Computed values

Within HSE, the N_O–N_O complex in o-HfO2 (space group #29) (charge -1, spin 1/2, on the O site with 3 Hf at a mean 2.10 Å and the O site with 4 Hf at a mean 2.18 Å, about C1 symmetry, nucleus: Hf with 2 N at 2.10 to 2.15 Å and 5 O at 2.12 to 2.21 Å, 2.1 Å from the atom with the most spin) (remark: this charge is never the stable one; the electron may be partly the host's own; the isotropic part lacks core polarization) is found to have an isotropic ¹⁷⁷Hf hyperfine coupling a of -29.6 MHz and an axial ¹⁷⁷Hf hyperfine coupling b (A∥ = a + 2b) of -0.38 MHz.